Simulation summary

formula, case, theory, remark, result
amorphous SiO2 with 4.1 OH per nm², "band of the Si-O stretch of O bonded to Hf and Si (mixed with the motion of the slab's own bonds; the lower in wavenumber of 2 such; one mode per cell) at the reacting site before the step O-H* + (O)2Hf(C5H5)(NMe2)* → (O)3Hf(C5H5)* + HNMe2 (earlier: HfCp(NMe2)3 binds at O-H and loses NMe2 as HNMe2, then the grafted group loses NMe2 as HNMe2 to another O-H), 1.5 nm² cell", r2SCAN+rVV10, "such values missed their lab check in r2SCAN+rVV10; one small patch, and a learned potential made the glass", harm. freq. 960 1/cm
reaction TiCpCl2* → TiCl2* + (Cp)* on Si-terminated TiSi(210) (axes b < c < a), -, optB88-vdW//rev-vdW-DF2, the same calculation in rev-vdW-DF2 missed its lab check; DFT didn't follow the whole path, "forward barrier Ea,fwd, referenced to the adsorbed reactant 1.08 eV"